Simulation summary

Crystal; System; Theory; Remark; Oxygen-17 quadrupolar coupling C_Q [MHz]
amorphous InGaZnO4 quenched at 270 K/ps; "O atom (bonded to 2 In and 1 Ga; 3.86 Å from the defect) at interstitial H (charge -1; as a hydroxyl; nearest metals Zn at 2.3 Å, In at 2.5 Å, In at 2.6 Å, In at 2.7 Å and In at 2.9 Å)"; LAK on r²SCAN geometries; "such values missed their lab check; a learned potential made the glass; metals trap two of the electrons, and in HSE06 such forms are almost never as stable as charge +1"; 4.58